Crystal	System	Theory	Remark	Result
β-Si3N4(0001) with 6.0 NH2 and 6.0 NH per nm²	reaction N-Si(SiCl3)Cl2* + NH3 → N-Si(SiCl3)Cl(NH2)* + HCl (co-reactant's ligand exchange; following N-H* + Si2Cl6 → N-Si(SiCl3)Cl2* + HCl; the grafted Si is bonded to one NH of the surface; SiCl3 = trichlorosilyl), 1.50 nm² cell	HSE06-D3(BJ)//r2SCAN+rVV10	r2SCAN+rVV10 missed its lab check on barriers; the saddle may be that of another motion	activation energy from the adsorbed state 0.65 eV; TS energy vs. separated reactants 0.11 eV; Eb,rev from an intermediate state 0.41 eV; overall activation energy, largest rise from any state to a later one, with desorption included 0.96 eV
bare Mo(110)	reaction Mo(PhEt)2 → Mo(PhEt)* + PhEt* (Mo(PhEt)2 = bis(ethylbenzene)molybdenum) at a full inhibitor layer of aniline (bound by aniline → C6H6N* + ½ H2; 2.6 per nm²), 1.54 nm² cell	r2SCAN+rVV10	not checked against measurements; from a constrained structure, not a true saddle; its electronic state is in doubt; the inhibitors move aside, over an unknown barrier	activation barrier from the adsorbed state 6.56 eV
Si(100)-(2×1), with one OH and one H on each dimer, and every OH on the same side of the row	etch step (*Si)2(*SiH)Si(OH) + HBr(g) → (*Si)2(*SiH)SiBr + H2O(g) (HBr replacing OH), 1.18 nm² cell	ωB97M-V//r2SCAN+rVV10	r2SCAN+rVV10 missed its lab check on barriers; a higher saddle may lie on the way; the saddle covers only a later part of the step	activation barrier from the start of the path 0.46 eV; ETS relative to the separated reactants 0.02 eV; overall energy barrier, desorption included (largest energy rise from any state to any later state) 0.46 eV
(101̄0) surface of AlN with one NH₂ bonded to each outermost aluminum atom and one H to each outermost nitrogen atom	etch step *Al + *NH2 + HF(g) + H2O(g) → *Al-F + H2O(g) + NH3(g) (HF turning NH2 into NH3, with H2O as the proton's relay), A_cell = 0.93 nm²	rev-vdW-DF2//r2SCAN+rVV10	not checked against measurements	activation barrier (from an intermediate) 0.40 eV; ETS (relative to separated reactants) -1.16 eV; reverse barrier from the adsorbed products 0.26 eV
H-covered Si(001)-2×1	reaction SnCl4(g) + H* → SnCl3* + HCl(g) (exchange with a surface group; the two bonds swap partners) at a surface Ge atom next to Si, 2.36 nm² cell	ωB97M-V//r2SCAN+rVV10	not checked against measurements; a lower path may exist	activation energy from the adsorbed state 1.61 eV; TS energy vs. separated reactants 1.13 eV; reverse barrier from the adsorbed products 1.97 eV; overall activation energy, largest rise from any state to a later one, with desorption included 1.61 eV
methylated amorphous SiO2 (a model of SiOCH), with 2.8 Si-CH3 and 1.4 OH per nm²	reaction CH3O3S* + H2 → MeSO3H + H* at a full inhibitor layer of methanesulfonic acid (bound by MeSO3H + OH* → CH3SO3* + H2O; 0.7 per nm²), 1.45 nm² cell	HSE06-D3(BJ)//r2SCAN+rVV10	r2SCAN+rVV10 missed its lab check on layers' densities and losses; one patch of a glass that a learned potential made; the slab may have a lower form	activation barrier from the adsorbed state 1.71 eV; apparent activation energy relative to the separated reactants 1.60 eV; adsorbed-product state energy with respect to the isolated reactants 0.67 eV; overall reaction energy, separated reactants to separated products 1.26 eV; energy cost of desorbing the volatile by-product 0.59 eV
β-ZrF₄(100) decorated with a single ZrF₄ unit	ligand transfer F* + SiCl2(CH3)2 → Cl* + SiFCl(CH3)2, which hands Cl to the added Zr atom (originally bonded to 6 F), 1.54 nm² slab cell	RPBE//r2SCAN+rVV10	r2SCAN+rVV10 missed its lab check on barriers	activation energy from the adsorbed state 0.79 eV; ETS relative to the separated reactants 0.92 eV; reverse barrier from the adsorbed products 0.79 eV; overall energy barrier, desorption included (largest energy rise from any state to any later state) 0.92 eV
amorphous Si₂₈B₆P₄O₇₅ (BPSG, 3 B : 2 P : 14 Si)	reaction P=O + H2O → P(OH)-OH of one molecule with one P=O bond, at one 1.45 Å bond picked as typical, with the attacked P bonded to O at 1.45, O at 1.57, O at 1.57 and O at 1.58 Å, and the double bond's O to P at 1.45 Å, the 1st of 2 such	PBE0-D3(BJ) on r2SCAN+rVV10 geometries	barely checked against measurements; the glass is a bond-switching model; other bonds change too; probably about 0.2 eV too low, to judge by coupled cluster on molecules; includes the molecule's move from another atom, where it may react more easily	reaction barrier measured from the molecule's most stable state beside the bond 1.57 eV
bare Si(001)-2×1 surface with one C atom occupying the closest equivalent top-layer position that has no bond to the site	reaction GeH4(g) → GeH3* + H* (dissociative adsorption) at the two atoms of one dimer (bare Si and bare Si), in-plane supercell area 2.36 nm²	HSE06-D3(BJ)//r2SCAN+rVV10	r2SCAN+rVV10 missed its lab check on barriers	activation energy from the adsorbed state 0.28 eV; TS energy vs. separated reactants -0.22 eV; reverse activation energy 2.26 eV
Ge(100)-(2×1), with one SH and one H on each dimer, and every SH on the same side of the row	reaction S-H* + SiMe3(NMe2) → S-SiMe3* + HNMe2 (first ligand exchange), 1.28 nm² cell	HSE06-D3(BJ)//r2SCAN+rVV10	r2SCAN+rVV10 missed its lab check on barriers; a barrierless path may exist; a lower path may exist; the saddle covers only part of the step	activation barrier relative to an intermediate 0.72 eV; TS energy vs. separated reactants -0.05 eV; reverse barrier from the adsorbed products 0.96 eV; overall activation energy, largest rise from any state to a later one, with desorption included 0.72 eV
bare amorphous Al2O3	ligand transfer O* + CCl4 → O-CCl3* + Cl*, which hands Cl to a top Al atom (originally bonded to 3 O), 1.11 nm² cell	HSE06-D3(BJ)//r2SCAN+rVV10	not checked against measurements; one patch of a glass that a learned potential made	activation energy from the adsorbed state 0.74 eV; ETS relative to the separated reactants 0.01 eV; reverse activation energy 2.57 eV; overall barrier height, max(Ej − Ei) for state j after state i 0.74 eV
clean TiN (100) facet	reaction C4H9S* → C4H8 + SH* at a full inhibitor layer of butanethiol (bound by BuSH → C4H9S* + ½ H2; 5.6 per nm²), in-plane cell area 1.78 nm²	optB88-vdW//r2SCAN+rVV10	r2SCAN+rVV10 missed its lab check on layers' densities and losses	activation barrier 2.65 eV; highest energy barrier from a minimum lying on the path itself 2.71 eV; ΔE_rxn to the adsorbed products 0.65 eV; ΔE_rxn to the separated products 1.16 eV; energy cost of desorbing the volatile by-product 0.51 eV